Computed values

Q: What does ωB97M-V/SMD//B3LYP-D4 give for the first intermediate in the aqueous cleavage of the Ti-O bond of Ti(OH)3-OTi(OH)3 (a cluster model of TiO2) by two HF (3 further explicit waters, etchant at 1 mol/L, its parts already together, a path on which the metal first binds the new group; at this point: with the bond whole and a new group other than water on the metal)?
A: The Ti-O Wiberg bond order (bond to the leaving group) is 0.65 and the Ti-F Wiberg bond order (new bond) is 0.64.

Task: estimate the HSE result for the silicon–oxygen complex (Si_Zr–O_i) in baddeleyite (zirconium oxide) (charge +1, spin 1/2, about C1 symmetry, nucleus: Si with 6 O at 1.73 to 1.87 Å, part of the defect, 1.85 Å from the atom with the most spin).
Answer: net spin on the atom (in its Voronoi cell) -0.007 electrons, net s spin on the atom (in its PAW sphere) -0.002 electrons, net p spin on the atom (in its PAW sphere) -0.004 electrons and net d spin on the atom (in its PAW sphere) -0.002 electrons

Task: estimate the PBEsol (partly with r2SCAN force constants) + T-matrix and Boltzmann transport result for chromium substituting for zinc in zinc(II) oxide (charge +1, 3 unpaired electrons, no free-carrier scattering, averaged over directions) (remark: the same calculation in r2SCAN missed its lab check on dopants that give free carriers; the defect's scattering is probably a little low; leaves out scattering by the defect's spin or reorientation; the force constants are rough; sensitive to a small gap between the defect's levels).
Answer: lattice thermal conductivity at 300 K (1e17 defects/cm³) 46.3 W/(m K), lattice thermal conductivity at 300 K (1e18 defects/cm³) 46.0 W/(m K), lattice thermal conductivity at 300 K (1e19 defects/cm³) 42.7 W/(m K), lattice thermal conductivity at 300 K (1e20 defects/cm³) 28.8 W/(m K) and lattice thermal conductivity at 300 K (1e21 defects/cm³) 11.1 W/(m K)

Q: What does rev-vdW-DF2 give for the band of the Mo-C stretch of CH2 bonded to C and Mo (one mode per cell) at the reacting site after the step O-MoCl4* + BEt3 → O-MoEtCl3* + BEt2Cl (earlier: MoCl5 binds at O-H and loses Cl as HCl) on OH-terminated α-cristobalite SiO2(101) with 4.9 single Si-OH groups per nm² (1.6 nm² cell) (remark: the product may have lower forms)?
A: The mean length of the stretching bonds is 2.138 Å.